Computed values

## reaction RhH(PF3)4* → RhH(PF3)3* + PF3* on Si-terminated MnP-type RhSi(011) (axes b < a < c) precovered with 5.1 I per nm², surface cell area 1.58 nm²
rev-vdW-DF2 results
remark: the layer rearranges into a higher form than its reference, and a lower one may exist; the search may have missed a lower arrangement of the layer
transition-state Rh–P bond length for the bond being broken: 3.17 Å
imaginary frequency of the transition state (magnitude, rigid slab): 56 cm^-1
Q_ads^TS (Bader, net): -0.18 e
ZPE correction to E_a,fwd: -0.07 eV

## Rh(PF₃)₂* fragmentation step giving Rh(PF₃)* + PF₃* on a RhAl(110) slab with an Al/Rh mixed termination
rev-vdW-DF2 results
remark: an earlier saddle may be higher
transition-state Rh–P bond length for the bond being broken: 2.85 Å
imaginary frequency of the transition state (magnitude, rigid slab): 70 cm^-1
Q_ads^TS (Bader, net): -1.09 e
ZPE correction to E_a,fwd: -0.03 eV

## dissociation step *RhCl(PF₃) → *RhCl + *PF₃ on N/Rh(111) with 6.0 N atoms per nm² already on the surface, surface cell area 1.01 nm²
rev-vdW-DF2 results
remark: the layer has a lower arrangement that the search missed
transition-state Rh–P bond length for the bond being broken: 2.38 Å
imaginary frequency of the transition state (magnitude, rigid slab): 63 cm^-1
Q_ads^TS (Bader, net): 0.11 e
ZPE correction to E_a,fwd: -0.02 eV